[DFT (LDA)] V₄Co₇Ge₆ (Im-3m): energy of formation = -0.3 eV per atom
[DFT (LDA)] CrNbS₄, sheet: work function = 5.9 eV
[DFT (LDA)] ordered Mg₀.₄Hg₀.₆Te (Imm2): hole mass (harmonic mean over directions) = 0.085 m_e
[DFT (PBE)] Fe₃RhN (Pm-3m), under biaxial strain of -1.6% in the (111) plane (remark: doubtful): energy relative to the unstrained cell = 5.271 meV/atom, mean in-plane stress, positive in tension = -4.778 GPa